With r²SCAN+rVV10, we obtain for the etch step (*CH2)Si(CH3)3 + HF(g) → *CH3 + SiF(CH3)3(g) (HF breaking the last Si-C back bond) on SiO2(101) surface in the α-cristobalite phase with a silanol number of 4.9 OH/nm² (single silanols) (1.63 nm² supercell) a Si-F distance at the transition state (a bond that the reaction forms) of 2.57 Å, a C-H distance at the transition state (a bond that the reaction forms) of 1.14 Å, a fluorine–hydrogen separation in the transition state for the bond that breaks of 1.71 Å and a silicon–carbon separation in the transition state for the bond that breaks of 2.41 Å.

Calculations on a substitutional nitrogen impurity at the oxygen site adjacent to an oxygen-site vacancy in ZrSiO4 [I4_1/amd, No. 141] (charge 0, spin 1/2, about Cs symmetry, nucleus: Si with 2 O at 1.63 Å and 1 N at 1.64 Å, with the most spin) with HSE06 (remark: this charge is never the stable one) yield a spin density integrated over the atom's Voronoi cell of 0.452 electrons, an atomic s spin population ρs (PAW sphere) of 0.031 electrons, a site-projected net spin of p character (PAW sphere) of 0.097 electrons and an atomic d spin population ρd (PAW sphere) of 0.025 electrons.

With rev-vdW-DF2, we obtain for MoO2I2* → MoO2I* + I* on Mo(110) already carrying 10.7 × 10¹⁴ CO/cm² (1.12 nm² surface supercell) (remark: this method missed its lab check on clean surfaces' barriers; the barrier may be too high, as the path starts above the reactants' lowest state; the saddle has no imaginary mode on a rigid slab; the layer rearranges into a higher form than its reference, and a lower one may exist) a TS energy vs. gas-phase reactant of -0.44 eV and a TS energy shift, covered minus clean surface, gas-referenced of 5.49 eV.

Calculations on Mn in solid solution in NbC [Fm-3m, No. 225] (rich limits from the elemental reference phases or the onset of spontaneous vacancy formation, neglecting secondary compound phases) with r²SCAN (remark: this method missed its lab check; this route is in doubt) yield an activation energy for Nb-vacancy-mediated diffusion at equilibrium under Nb-rich conditions, referenced to the most stable site of 7.47 eV, a Nb-rich equilibrium activation enthalpy of diffusion via V_C, with its most stable site as the zero of energy of 5.85 eV, a C-rich equilibrium activation enthalpy of diffusion via V_Nb, with its most stable site as the zero of energy of 7.41 eV and an activation energy for C-vacancy-mediated diffusion at equilibrium under C-rich conditions, referenced to the most stable site of 6.04 eV.

Calculations on the third transition state in the aqueous cleavage of the Ta-O bond of TaO(OH)2-OTaO(OH)2 (a cluster model of Ta2O5) by F⁻ (4 further explicit waters, etchant at 1 mol/L, a path on which the metal first binds the new group; at this point: Ta-O breaks) with ωB97M-V/SMD//B3LYP-D4 yield a Wiberg bond order (WBO) of the tantalum–oxygen bond to the leaving group of 0.04, an IAO atomic charge at the Ta centre of 1.97 e and an IAO charge q(O) of the leaving atom of -0.83 e.

With r²SCAN on r²SCAN+rVV10 geometries, we obtain for the reaction Si-O + HBr → Si-Br + H-O of one molecule with one Si-O bond in amorphous SiOₓ with x = 1.75 (modelled as Si40O70) (mean over 3 typical bonds) (remark: barely checked against measurements; the glass is a bond-switching model; probably about 0.2 eV too low, to judge by coupled cluster on molecules; at some sites the attacked bond doesn't fully break; at some sites a higher saddle may lie on the way) an E(TS) − E(free molecule) − E(empty glass) of 1.91 eV and an activation energy relative to the molecule's lowest-energy state next to the bond of 1.41 eV.

With HSE06 at r²SCAN's lattice, we obtain for a substitutional nitrogen impurity at the carbon site adjacent to a substitutional phosphorus impurity at the silicon site in 4H-SiC [P6_3mc, No. 186] (4H polytype, charge 0, Cs symmetry, local vibrational mode: the 3rd highest of 3, mostly of atoms other than the defect's P and N, in a phonon gap) (remark: its lab check passed, but had no case like this) a harmonic wavenumber of 687 cm⁻¹.

Calculations on the reaction Hf(N(CH3)2)2Cp(NH)* → Hf(N(CH3)2)2CpN* + H* on Hf/N-terminated HfN(100) with r²SCAN+rVV10//rev-vdW-DF2 (remark: this method puts whole depositions too far uphill) yield a reaction energy E_rxn, non-interacting separate adsorbates of 0.25 eV.